First-principles data

Q: What does DFT-r2SCAN give for orthorhombic Ca2SbAs in No. 19?
A: The V/N is 29.6 Å³ per atom.

Task: estimate the vdW-DF-cx result for tetragonal TaCu2LiSe4 in No. 111.
Answer: ρ_calc 5.41 g/cm3

When C (diamond, Fd-3m) is measured, the formation enthalpy is 1.895 kJ/mol, or 0.01964 eV/atom (298 K).
Q: What does r2SCAN+D3 give for 4H-C?
A: The formation enthalpy is 0.11 eV per atom.

Task: estimate the DFT-r2SCAN result for hexagonal Nb3Na2O6 in No. 189.
Answer: formation enthalpy -2.51 eV per atom

Task: estimate the DFT-PBE result for monoclinic Fe2O2(OH)Cl·H2O in No. 4.
Answer: net magnetic moment μ 0.00 Bohr magnetons per atom

Q: What does r2SCAN+rVV10 give for TlAu2I3 in C2/m?
A: The ρ_calc is 7.19 g/cm3 and the atomisation energy per atom is 2.58 eV per atom.

Task: estimate the DFT-PBE result for monoclinic Mo2Gd2C3 in No. 12.
Answer: maximum local magnetic moment 6.85 μ_B, magnetisation μ0M 1.54 T, abs(P(EF)) 14 % and energy by which FM order is favored over the best competing order 3 meV per magnetic atom

Task: estimate the DFT-r2SCAN result for Heusler InTiCu2.
Answer: bulk modulus B0 135 GPa

Q: What does r2SCAN+U give for monoclinic CoSr2O4 in No. 12?
A: The ρ_calc is 4.75 g/cm3 and the decomposition energy ΔEd (compound minus competing phases) is 13 meV per atom.

Q: What does DFT-r2SCAN give for Heusler AlZrCu2?
A: The ρ_calc is 6.82 g/cm3, the atomisation energy per atom is 4.66 eV per atom and the total density of states (TDOS) at EF is 0.30 per eV per atom.

Q: What does DFT-r2SCAN give for tetragonal Ga4Mo2Er in No. 139?
A: The V/N is 16.6 Å³ per atom.

Q: What does r2SCAN+rVV10 give for orthorhombic AlCuLi4Se4 in No. 59?
A: The ρ_calc is 3.62 g/cm3, the decomposition energy ΔEd (compound minus competing phases) is 39 meV per atom and the atomisation energy per atom is 3.64 eV per atom.

Q: What does r2SCAN+rVV10 give for monoclinic ReMoO4Cl2 in No. 11?
A: The maximum local magnetic moment is 1.12 μ_B, the magnetisation μ0M is 0.00 T and the energy by which FM order is favored over the best competing order is -119 meV per magnetic atom.

Task: estimate the r2SCAN+U result for CuMn2F6 in P2/c.
Answer: V/N 13.0 Å³ per atom

Q: What does DFT-r2SCAN give for tetragonal ZnNb5Si2 in No. 140?
A: The ρ_calc is 7.46 g/cm3, the atomisation energy per atom is 5.89 eV per atom and the total density of states (TDOS) at EF is 0.44 per eV per atom.

Q: What does DFT-HSE06 give for CuV2O6 in P-1?
A: The theoretical direct band gap is 3.73 eV.

Q: What does DFT-r2SCAN give for rhombohedral Ag3NSeO3 in No. 161?
A: The formation enthalpy is -0.10 eV per atom.

Task: estimate the DFT-r2SCAN result for orthorhombic IrMgLi in No. 62.
Answer: V/N 14.6 Å³ per atom

Task: estimate the r2SCAN+U result for monoclinic Ni3Na2O6 in No. 12.
Answer: maximum local magnetic moment 1.66 μ_B, magnetisation μ0M 0.00 T and energy by which FM order is favored over the best competing order -5 meV per magnetic atom

Q: What does HSEsol give for hexagonal SnKAs in No. 186?
A: The net magnetic moment μ is 0.00 Bohr magnetons per atom.

Task: estimate the DFT-HSE06 result for orthorhombic HgAgOBr in No. 51.
Answer: theoretical band-gap energy 1.67 eV

Task: estimate the r2SCANh result for BaZn(SeO3)2 in P212121.
Answer: formation enthalpy -1.59 eV per atom

Task: estimate the r2SCAN+rVV10 result for monoclinic Sb2PoO2 in No. 12.
Answer: formation enthalpy -0.77 eV per atom

Q: What does r2SCAN+rVV10 give for tetragonal TcNbPbKO6 in No. 129?
A: The net magnetic moment μ is 0.00 Bohr magnetons per atom.

Q: What does DFT-r2SCAN give for hexagonal Sn5GaMn6Nd in No. 187?
A: The ρ_calc is 7.47 g/cm3, the decomposition energy ΔEd (compound minus competing phases) is 33 meV per atom and the total density of states (TDOS) at EF is 0.59 per eV per atom.

Task: estimate the DFT-HSE06 result for rhombohedral TaCoHg2O6 in No. 148.
Answer: theoretical band-gap energy 2.74 eV

Q: What does DFT-HSE06 give for HgSnF8 in C2/m?
A: The theoretical band-gap energy is 3.64 eV.

Task: estimate the DFT-HSE06 result for scheelite-type MoBaO4 in No. 88.
Answer: net magnetic moment μ 0.00 Bohr magnetons per atom

Task: estimate the optB86b-vdW result for H5O2I in C2/m.
Answer: net magnetic moment μ 0.00 Bohr magnetons per atom

Task: estimate the DFT-r2SCAN result for tetragonal Hg2Ba2Te3F2 in No. 119.
Answer: ρ_calc 6.74 g/cm3, decomposition energy ΔEd (compound minus competing phases) -7 meV per atom and atomisation energy per atom 3.47 eV per atom

Q: What does DFT-HSE06 give for AgCd2GaS4 in Pmn21?
A: The net magnetic moment μ is 0.00 Bohr magnetons per atom.

Q: What does r2SCAN+D4 give for hexagonal GeAs in No. 186?
A: The V/N is 23.9 Å³ per atom.